DFT results

* InGaAl2P4 (space group Amm2): HSEsol calculated widest gap in the density of states around EF 2.045 eV, calculated energy of the lowest unoccupied state relative to the highest occupied state 2.045 eV
* orthorhombic BiAu3Sr2 (space group Fmmm), Au_{i}^0, supercell of 36 atoms: r2SCAN meta-GGA average DOS within approximately ±0.4 eV of the Fermi level 0.277 states/eV per atom
* orthorhombic La2P2SeS (space group Pnma): HSE06 hybrid DFT formation enthalpy -1.8 eV/atom
* orthorhombic NiFe2B (space group Pnma): DFT-LDA net magnetization 0.9 μ_B/atom